Cu2FeS4Sn (No. 111) by DFT-HSE06 → calculated band gap 0.85 eV [measured: Cu2FeS4Sn (I-42m): band gap 1.3 eV]